At the SevenNet-l3i5 (machine-learned potential) level, La2Y2Ge2O (I4/mmm) shows a compression modulus of 85 GPa.
According to GGA-PBEsol, ZrIr2In (Pmmm) has a compression modulus of 206 GPa.